{"compound": "wurtzite GaN", "space_group": "P63mc", "system": "interstitial Mo, charge +2, spin 1, about Cs symmetry, nucleus: Mo with 6 N at 2.08 to 2.43 Å and 5 Ga at 2.31 to 2.69 Å, part of the defect and with the most spin", "method": "HSE06 hybrid DFT", "remark": "transition-metal guests' couplings missed their lab check; the orbital term is left out, and may be large", "smallest-magnitude principal value of the ⁹⁵Mo hyperfine tensor [MHz]": 55.1, "⁹⁵Mo principal hyperfine coupling constant of intermediate magnitude [MHz]": 80.9, "⁹⁵Mo hyperfine A-tensor eigenvalue with the largest absolute value [MHz]": 96.9, "core spin-polarisation contribution to A_iso(⁹⁵Mo) [MHz]": 14.1}
{"compound": "monoclinic ZrO2", "space_group": "P21/c", "system": "Mo on Zr's site, charge +1, spin 1/2, about C1 symmetry, nucleus: Mo with 7 O at 1.88 to 2.31 Å, part of the defect and with the most spin", "method": "HSE06 hybrid DFT", "remark": "transition-metal guests' couplings missed their lab check; the orbital term is left out, and may be large", "smallest-magnitude principal value of the ⁹⁵Mo hyperfine tensor [MHz]": 15.6, "⁹⁵Mo principal hyperfine coupling constant of intermediate magnitude [MHz]": 102, "⁹⁵Mo hyperfine A-tensor eigenvalue with the largest absolute value [MHz]": 140, "core spin-polarisation contribution to A_iso(⁹⁵Mo) [MHz]": 19.5}